{"compound": "tetragonal Ni6SiSb", "space_group": "P4/mmm", "method": "r2SCAN", "cell length a [Å]": 3.595, "cell length c [Å]": 7.110, "mass density [g/cm^3]": 9.071, "average nearest-neighbor distance [Å]": 2.463}
{"compound": "tetragonal Ta2Si3C4Ge", "space_group": "I-4m2", "system": "-1.5% biaxial strain in the (110) plane", "method": "r2SCAN", "cell length a [Å]": 3.309, "cell length c [Å]": 24.59, "mass density [g/cm^3]": 6.994, "average nearest-neighbor distance [Å]": 1.990, "shortest Ta nearest-neighbour distance [Å]": 2.077, "distance from tantalum to the furthest atom in its first coordination sphere [Å]": 2.083}
{"compound": "ZnInAsSe", "space_group": "R3m", "system": "+0.5% biaxial strain in the (0001) plane", "method": "HSE06", "cell length a [Å]": 4.222, "cell length c [Å]": 20.35, "mass density [g/cm^3]": 5.297, "average nearest-neighbor distance [Å]": 2.513, "shortest As nearest-neighbour distance [Å]": 2.447, "distance from arsenic to the furthest atom in its first coordination sphere [Å]": 2.591}
{"compound": "rhombohedral CdHg2Zn2Se5", "space_group": "R3m", "method": "r2SCAN", "cell length a [Å]": 4.204, "cell length c [Å]": 52.09, "mass density [g/cm^3]": 6.494, "average nearest-neighbor distance [Å]": 2.550}